Computed values

orthorhombic ZrNiGe₂ (Pmn2₁, orthorhombic), (100) slab, 7.9 Å thick; GGA-PBE; surface energy: 1.2 J/m2
monoclinic ordered In₀.₄Ga₀.₂Al₀.₄P (Cm, monoclinic), (010) slab, 7.9 Å thick; r²SCAN (remark: doubtful: it includes the strain energy of another functional's geometry); surface energy: 0.8 J/m2
tetragonal CrAu₄ (I4/m, tetragonal), (110) slab, 4.6 Å thick; RPBE; surface energy: 1.1 J/m2
delta-WN, (112̄0) slab, 5.7 Å thick; PET-MAD-S 1.6 (machine-learned potential); surface energy: 1.9 J/m2
zinc-blende GaN (F4̄3m, cubic), (110) slab, 9.6 Å thick; BLYP; surface energy: 1.5 J/m2
tetragonal CuBi₂ (I4/mcm, tetragonal), (101) slab, 4.4 Å thick; LDA (remark: doubtful: it includes the strain energy of another functional's geometry); surface energy: 0.5 J/m2
trigonal Si₂CGe (P3m1, trigonal), (112̄0) slab, 3.5 Å thick; GGA-PBE; surface energy: 0.3 J/m2
PdNiGe2 (P21/m), (010) surface, 7.0 Å film; vdW-DF (remark: doubtful: it includes the strain energy of another functional's geometry); surface energy: 1.1 J/m2
WMo2AlN4 (Cm), (010) surface, 6.2 Å film; r²SCAN (remark: doubtful: it includes the strain energy of another functional's geometry); surface energy: 1.3 J/m2
C54-TiSi₂, (001) slab, 6.4 Å thick; GGA-PBE; surface energy: 1.9 J/m2
marcasite-type CuSe₂, (100) slab, 10.1 Å thick; PET-OMat-S (machine-learned potential); surface energy: 0.4 J/m2
Ta5As4 (I4/m), (110) surface, 20.8 Å film; GGA-PBEsol; surface energy: 1.2 J/m2
rhombohedral Y₄AgHg₂In (R3̄m, rhombohedral), (112̄0) slab, 12.9 Å thick; LDA (remark: doubtful: it includes the strain energy of another functional's geometry); surface energy: 1.3 J/m2
Al5P3As2 (Imm2), (100) surface, 7.9 Å film; MACE-MPA-0 (machine-learned potential); surface energy: 0.7 J/m2
rock-salt ScN, (001) slab, 13.6 Å thick; r²SCAN (remark: doubtful: it includes the strain energy of another functional's geometry); surface energy: 1.4 J/m2
rock-salt TiN, (001) slab, 16.8 Å thick; GGA-PBEsol; surface energy: 1.5 J/m2
trigonal ordered InAs₀.₇₅Sb₀.₂₅ (P3m1, trigonal), (112̄0) slab, 4.4 Å thick; PBE+D3(BJ) (remark: doubtful: it includes the strain energy of another functional's geometry); surface energy: 0.5 J/m2
L21 Ru₂FeSn, (110) slab, 4.3 Å thick; GGA-PBEsol; surface energy: 1.9 J/m2
orthorhombic AlSb (Cmcm, orthorhombic), (100) slab, 5.5 Å thick; GGA-PBEsol; surface energy: 0.4 J/m2
K (Im-3m), (001) surface, 5.2 Å film; LDA; surface energy: 0.3 J/m2 [measured: K (Im-3m): mean surface energy 0.12 J/m²]
stishovite (SiO₂) (P4₂/mnm, tetragonal), (100) slab, 8.5 Å thick; GGA-PBEsol (remark: doubtful: it includes the strain energy of another functional's geometry); surface energy: 1.3 J/m2 [measured: SiO2 (phase not stated): mean surface energy 0.287 J/m² (surface free energy in vacuo)]
α-LiGaO₂, (112̄0) slab, 4.4 Å thick; WC (remark: doubtful: it includes the strain energy of another functional's geometry); surface energy: 1.9 J/m2
wurtzite InAs, (101̄0) slab, 7.5 Å thick; GGA-PBEsol; surface energy: 0.5 J/m2 [measured: InAs (F-43m): surface energy 0.43 J/m² (single crystal, (110) face, indentation)]
rhombohedral ordered SnS₀.₅Te₀.₅ (R3̄m, rhombohedral), (112̄0) slab, 6.4 Å thick; GGA-PBE (remark: doubtful: it includes the strain energy of another functional's geometry); surface energy: 0.4 J/m2